Task: estimate the GGA-PBE result for GaAl₃O₆ [R3̄] (R-3 order with 12% unlike pairs).
Answer: relative energy vs. R3 ordering 1.399 meV/atom